DFT results

Calculations on VCrAl (P3m1) with r2SCAN yield a minimum spin-wave velocity of 150 km/s.
With r2SCAN, we obtain for SrIrIn2 (#63) an Ir quadrupolar coupling constant C_Q (absolute value) of 273 MHz and a max. NQR freq. (Ir) of 140 MHz.
Calculations on Y2MgHf (#123) with r2SCAN yield a zz component of the Hf electric-field-gradient tensor in its principal axis system of 14.6 ×10²¹ V/m², a Hf-site field-gradient asymmetry parameter of 0.00, a Hf quadrupolar coupling constant C_Q (absolute value) of 1190 MHz and a max. NQR freq. (Hf) of 255 MHz.
Calculations on LiGaCl4 (#14) with r2SCAN yield a valence-band Fröhlich constant of 9.07.
Calculations on p-type carriers in Bi2MgSe4 (#166) with HSE06 + SOC yield a (PF/τ)_max (600 K, abs(S) ≥ 100 μV/K) of 6.8 ×10¹⁰ W/(m K² s).
With r²SCAN + SOC, we obtain for CrMn2NiN (P-4m2) an orbital magnetic moment of chromium with spins along c of -0.002 μB, an orbital magnetic moment of manganese with spins along c of 0.005 μB, a local orbital moment on Cr for spin quantisation along the a axis of -0.010 μB and a local orbital moment on Mn for spin quantisation along the a axis of 0.011 μB.
With r²SCAN + SOC, we obtain for VWFe2 (P4/mmm) an orbital magnetic moment of vanadium with spins along c of -0.012 μB, an orbital magnetic moment of tungsten with spins along c of 0.074 μB, a local orbital moment on V for spin quantisation along the a axis of -0.045 μB and a local orbital moment on W for spin quantisation along the a axis of 0.084 μB.
Calculations on SrAu2SiTe4 (#23) with r²SCAN+rVV10 yield an elastic constant C33 of 27.3 GPa.